PHF4 (tetrafluorophosphorane) (space group P21/c, No. 14), element: P, hole: whole by r2SCAN, with a whole hole → first inflection point of the P K-edge with a full core hole 2151.2 eV, position of the first P K-edge XANES peak (full core hole) 2151.6 eV, X-ray absorption cross section at the first maximum of the phosphorus K edge in the full-core-hole approximation 0.621 Mb, photon energy of the most intense P 1s NEXAFS resonance with a full core hole 2151.6 eV